First-principles data

Task: estimate the rev-vdW-DF2//r2SCAN+rVV10 result for the reaction [CH2O]* + Mo(NtBu)2(NMe2)2 → NMe2* + [CH2O]Mo(NtBu)2(NMe2)* (Mo(NtBu)2(NMe2)2 = bis(tert-butylimido)bis(dimethylamido)molybdenum) at a full inhibitor layer of trimethoxy(propyl)silane (bound by Si(nPr)(OMe)3 → SiC5H13O2* + CH2O* + ½ H2; 2.0 per nm²) on bare W(110) (1.48 nm² cell) (remark: not checked against measurements; an unconfirmed saddle).
Answer: ΔE‡ relative to the separated reactants 2.00 eV and surface reaction barrier starting from the adsorbed state 2.76 eV

Q: What does r2SCAN+rVV10 give for the reaction Ru(EtCp)2 → Ru(EtCp)* + EtCp* (Ru(EtCp)2 = bis(ethylcyclopentadienyl)ruthenium) at a full inhibitor layer of 3-hexyne (bound by hexyne → C6H9* + ½ H2; 3.4 per nm²) on clean cobalt (0001) surface (supercell area of 1.47 nm²) (remark: not checked against measurements; a surface atom is drawn up, over an unknown barrier; from a constrained structure, not a true saddle)?
A: The ΔE‡ relative to the separated reactants is 5.57 eV, the surface reaction barrier starting from the adsorbed state is 6.32 eV and the shift of the transition-state energy by the inhibitor, inhibited less uninhibited surface, each at its best site is 6.19 eV.

Q: What does r2SCAN+rVV10 give for the reaction Ru(dmbd)(CO)3 → Ru(dmbd)(CO)3* (between the inhibitors; Ru(dmbd)(CO)3 = tricarbonyl(2,3-dimethylbutadiene)ruthenium) at a full inhibitor layer of (dimethylamino)trimethylsilane (bound by SiMe3(NMe2) → SiC5H14N* + ½ H2; 1.9 per nm²) on clean ruthenium (0001) surface (supercell area of 1.57 nm²) (remark: not checked against measurements; the inhibitors move aside, over an unknown barrier; the top may be a constrained point on the way into the layer)?
A: The ΔE‡ relative to the separated reactants is 0.67 eV and the surface reaction barrier starting from the adsorbed state is 1.23 eV.

Task: estimate the rev-vdW-DF2 on r2SCAN+rVV10 geometries result for the reaction Ti-O + H2O → Ti-OH + H-O of one molecule with one Ti-O bond in TiO2 in the amorphous state (at a typical 2.02 Å bond making Ti–O–Ti angles of 101° and 138°, target Ti bonded to 6 O, leaving O to 3 Ti) (remark: barely checked against measurements; a learned potential made the glass; other bonds change too; probably about 0.2 eV too low, to judge by coupled cluster on molecules; the search is unsure in glasses with a metal; the attacked bond doesn't fully break; a higher saddle may lie on the way).
Answer: ETS (vs. free gas + empty glass) 1.51 eV

Task: estimate the r2SCAN+rVV10 result for the reaction Ru(tmm)(CO)3 → Ru(CO)3* + tmm* (Ru(tmm)(CO)3 = tricarbonyl(trimethylenemethane)ruthenium) at a full inhibitor layer of benzotriazole (bound by benzotriazole → C6H4N3* + ½ H2; 4.7 per nm²) on bare Cu(111) (1.48 nm² cell) (remark: not checked against measurements; a surface atom is drawn up, over an unknown barrier; from a constrained structure, not a true saddle; its electronic state is in doubt).
Answer: ΔE‡ relative to the separated reactants 3.47 eV, surface reaction barrier starting from the adsorbed state 3.93 eV and shift of the transition-state energy by the inhibitor, inhibited less uninhibited surface, each at its best site 4.01 eV

Q: What does optB88-vdW//r2SCAN+rVV10 give for the reaction O-H* + CoCp2 → O-Co(C5H5)* + CpH (CoCp2 = bis(cyclopentadienyl)cobalt) at a full inhibitor layer of acetic acid (bound by AcOH + OH* → C2H3O2* + H2O; 3.4 per nm²) on amorphous SiO2 with 4.1 OH/nm² (supercell area of 1.45 nm²) (remark: not checked against measurements; an unconfirmed saddle; one patch of a glass that a learned potential made; the slab has a lower form)?
A: The ΔE‡ relative to the separated reactants is 0.65 eV, the surface reaction barrier starting from the adsorbed state is 1.45 eV and the shift of the transition-state energy by the inhibitor, inhibited less uninhibited surface, each at its best site is 0.91 eV.

Q: What does PBE0-D3(BJ) on r2SCAN+rVV10 geometries give for the reaction Al-O + CH3OH → Al-OCH3 + H-O of one molecule with one Al-O bond in amorphous Al2O3 (at one 1.81 Å bond picked as typical, with the attacked Al bonded to 4 O, and the leaving O to 4 Al at angles of 105°, 106° and 109° to the bond) (remark: barely checked against measurements; a learned potential made the glass; other bonds change too; probably about 0.2 eV too low, to judge by coupled cluster on molecules; the search is unsure in glasses with a metal; includes a lasting rearrangement of the glass; a higher saddle may lie on the way)?
A: The ETS (vs. free gas + empty glass) is 5.06 eV.

Task: estimate the rev-vdW-DF2//r2SCAN+rVV10 result for the reaction MoCl5 → MoCl4* + Cl* at a full inhibitor layer of aniline (bound by aniline → C6H6N* + ½ H2; 4.5 per nm²), less one molecule per cell, on bare TiN(100) surface (supercell area of 1.78 nm²) (remark: not checked against measurements; from a constrained structure, not a true saddle; the top may be a constrained point on the way into the layer).
Answer: ΔE‡ relative to the separated reactants -0.85 eV and shift of the transition-state energy by the inhibitor, inhibited less uninhibited surface, each at its best site 3.98 eV